First-principles data

| formula | symmetry | case | functional | remark | result |
|---|---|---|---|---|---|
| gas-phase reaction cyclo[C(C(CH2)(CH3))CHCHC(CH3)CHCH] → cyclo[C(C(CH2)(CH3))CHCHC(CH2)CHCH] + H | - | - | CCSD(T)//PBE0-D3(BJ) | not checked against measurements | reaction enthalpy at 298 K 371.6 kJ mol⁻¹ |
| a-Al₂O₃/a-SiO₂ stack | - | added F atom (bonded to 1 Si at 1.63 Å and 1 Al at 2.02 Å with an angle of 121°; 0.3 Å into the amorphous Al2O3 from the interface) at an O vacancy with added F (charge +1; 0.3 Å into the amorphous Al2O3 from the interface) in a stack | HSE06 | one small model of the interface; includes a wider rearrangement of the stack | ground-state intrinsic atomic orbital (IAO) charge on the fluorine atom -0.46 e |
| single Sb dopant replacing a host atom 4.5 Å under the Ti(0001) surface | - | - | RPBE on rescaled rev-vdW-DF2 geometries | the same calculation in rev-vdW-DF2 missed its lab check on pure metals; magnetic, but relaxed without spin | energy change on replacing one titanium atom with antimony drawn from gaseous SbH₃ less 3/2 H₂, the removed atom going to solid titanium -2.22 eV |
| β-ZrF4(-111) | - | reaction Zr* + 4 F* + PMe3(g) → Zr vacancy + ZrF4(PMe3)(g) at a top Zr atom (originally bonded to 6 F), 1.80 nm² cell | rev-vdW-DF2//r2SCAN+rVV10 | not checked against measurements | energy change of the overall reaction per etched atom 1.23 eV |
| KNbO₃ (perovskite) | - | (001) film at +3% biaxial strain, space group Amm2, pseudocubic axes a ≤ b | PBEsol on r2SCAN+rVV10 geometries | this method missed its lab check | electronic contribution to the permittivity along a 4.74; optical dielectric constant along the b axis 4.74; c-axis electronic dielectric constant 5.55 |
| diamond cubic Si | Fd-3m | interstitial Zn, neutral, 1e20 defects/cm³, 300 K, relaxation-time approximation | HSE06 (partly with r2SCAN force constants) + T-matrix and Boltzmann transport | the same calculation in r2SCAN missed its lab check; from a small supercell, whose images affect the defect strongly | frequency up to which the spectral thermal conductivity integrates to 50% of κ_lat 1.5 THz; MFP at the 50% point of the phonon thermal conductivity accumulation function 1600 nm |
| a-InGaZnO₄ (low density, 4.75 g/cc) | - | Ga atom (bonded to 4 O; 3.79 Å from the defect) at interstitial H (charge -1; as a hydroxyl; nearest metals Ga at 2.6 Å, In at 2.9 Å, In at 3.0 Å, Ga at 3.8 Å and Zn at 3.8 Å) | HSE06 on r2SCAN geometries | such values missed their lab check; a learned potential made the glass; metals trap two of the electrons, and in HSE06 such forms are almost never as stable as charge +1 | C_Q (e²qQ/h) of ⁷¹Ga 21.4 MHz |
| face-centered cubic Ir | - | - | r2SCAN + Boltzmann transport | - | ρph(295 K) 4.66 μΩ-cm; ρph(373 K) 5.99 μΩ-cm; ρph(673 K) 11.0 μΩ-cm |